[optB86b-vdW] GaB3N2P2 in Pmm2, orthorhombic, 2 GPa: hole mass (harmonic mean over directions) = 0.384 m_e
[PBEsol] MnP2GeSe6, 2D sheet: lattice constant a = 6.413 Å, mean distance to the nearest neighbour = 2.315 Å, height between the outermost atoms = 3.404 Å